Calculated properties

1. MnPdGe (P-62m): r2SCAN shear modulus 34 GPa, Young's modulus E 93 GPa
2. TaN (Amm2): r2SCAN shear modulus 230 GPa, Young's modulus E 565 GPa [experiment: TaN (hcp): Young's modulus = 575.6 GPa]
3. NiIn3 (P42/mnm): r2SCAN shear modulus 23 GPa, Young's modulus E 62 GPa
4. LiBeP (P4/nmm): r2SCAN+rVV10 shear modulus 47 GPa, Young's modulus E 114 GPa